DFT results

We ran r2SCAN meta-GGA on Fe substituting for In in In₂BP₃ (#119) (substituted fraction x = 1/10) (remark: doubtful) and found that its net spin magnetisation per cell is 0.999 μ_B.
When the LiInS₂(100) surface (#33) (10.3 Å thick film) is calculated with r2SCAN meta-GGA, the CBM depth below vacuum is 4.01 eV.